{"compound": "Lu₃Zr", "space_group": "Pm3̄m, No. 221", "method": "WC", "remark": "doubtful", "Fermi-surface average of v_F [10⁵ m/s]": 2.437}
{"compound": "Al₂BiSe", "space_group": "R3̄m, No. 166", "method": "PBEsol", "remark": "doubtful", "Fermi-surface average of v_F [10⁵ m/s]": 9.346}
{"compound": "B2 MnPd", "space_group": "Pm3̄m, No. 221", "system": "(110) plane strained biaxially by +2%, remaining dimensions unchanged", "method": "r²SCAN+rVV10", "remark": "not the ground state; doubtful", "Fermi-surface average of v_F [10⁵ m/s]": 5.395}
{"compound": "Mg₂ZnIn", "space_group": "Cmmm, No. 65", "system": "lattice parameters set to Mg₂AuIn values", "method": "vdW-DF3-opt1", "remark": "doubtful", "Fermi-surface average of v_F [10⁵ m/s]": 9.763}
{"compound": "hcp Ir", "space_group": "P63/mmc", "method": "HSE06", "remark": "doubtful", "Fermi-surface average of v_F [10⁵ m/s]": 7.158}
{"compound": "ordered Sr₀.₅Ca₀.₅F", "space_group": "R3̄m, No. 166", "method": "r2SCAN", "remark": "doubtful", "Fermi-surface average of v_F [10⁵ m/s]": 2.862}
{"compound": "Ni₂AuAl", "space_group": "P4/mmm, No. 123", "method": "rSCAN", "Fermi-surface average of v_F [10⁵ m/s]": 2.789}
{"compound": "AgAuIn2", "space_group": "P4/mmm", "system": "at 10 GPa", "method": "r2SCAN", "remark": "doubtful", "Fermi-surface average of v_F [10⁵ m/s]": 10.79}
{"compound": "InBi", "space_group": "P4/nmm", "system": "+2.25% shear strain between [100] and [001]", "method": "HSE06", "Fermi-surface average of v_F [10⁵ m/s]": 7.200, "energy relative to the unstrained structure [meV/atom]": 1.410, "shearing stress (τ) [GPa]": 0.644}
{"compound": "HfGe", "space_group": "Cmcm, No. 63", "method": "WC", "remark": "doubtful", "Fermi-surface average of v_F [10⁵ m/s]": 4.500}
{"compound": "CdGa", "space_group": "P6̄m2, No. 187", "method": "HSE06", "remark": "doubtful", "Fermi-surface average of v_F [10⁵ m/s]": 13.31}
{"compound": "InSnSb", "space_group": "P3m1", "system": "-1.5% uniaxial strain along [0001]", "method": "OFR2", "remark": "doubtful", "Fermi-surface average of v_F [10⁵ m/s]": 8.295}
{"compound": "BaY", "space_group": "P6₃/mmc, No. 194", "method": "r²SCAN+SOC", "remark": "doubtful", "Fermi-surface average of v_F [10⁵ m/s]": 2.310}
{"compound": "CaSrGaSi", "space_group": "Amm2, No. 38", "method": "mBEEF", "remark": "doubtful", "Fermi-surface average of v_F [10⁵ m/s]": 4.241}
{"compound": "VPd", "space_group": "P4/nmm, No. 129", "system": "lattice parameters set to TaPd values", "method": "SCAN", "remark": "doubtful", "Fermi-surface average of v_F [10⁵ m/s]": 2.371}
{"compound": "ZnSn", "space_group": "C2/m, No. 12", "method": "TM", "remark": "doubtful", "Fermi-surface average of v_F [10⁵ m/s]": 13.13}
{"compound": "SrSbAs", "space_group": "P3m1, No. 156", "system": "lattice parameters set to BaSbAs values", "method": "TASK", "remark": "doubtful", "Fermi-surface average of v_F [10⁵ m/s]": 5.606}
{"compound": "MgZr₂Ti", "space_group": "P4/mmm, No. 123", "method": "HSE06", "remark": "doubtful", "Fermi-surface average of v_F [10⁵ m/s]": 2.750}
{"compound": "Hf₂MnIr", "space_group": "Fm3̄m, No. 225", "method": "r²SCAN+rVV10", "remark": "doubtful", "Fermi-surface average of v_F [10⁵ m/s]": 4.149}
{"compound": "ZrGa2", "space_group": "P6/mmm", "method": "SOGGA", "remark": "doubtful", "Fermi-surface average of v_F [10⁵ m/s]": 4.981}
{"compound": "La2GaSe", "space_group": "R-3m", "method": "r2SCAN", "remark": "doubtful", "Fermi-surface average of v_F [10⁵ m/s]": 4.339}
{"compound": "Pt₂Si", "space_group": "Immm, No. 71", "system": "lattice parameters set to Cu₂Si values", "method": "PBEsol", "remark": "doubtful", "Fermi-surface average of v_F [10⁵ m/s]": 5.522}
{"compound": "ZrS", "space_group": "P4/nmm, No. 129", "system": "-1.6% equibiaxial strain in (110)", "method": "TM", "remark": "doubtful", "Fermi-surface average of v_F [10⁵ m/s]": 4.849}
{"compound": "RuAl₃", "space_group": "P3̄m1, No. 164", "method": "optB88-vdW", "remark": "doubtful", "Fermi-surface average of v_F [10⁵ m/s]": 5.593}